DFT-r2SCAN run on La3Ge4 in Cmcm finished: per-atom electron population of the occupied Ge(4p) states = 2.7, occupied Ge 4p band centre relative to EF = -2.06 eV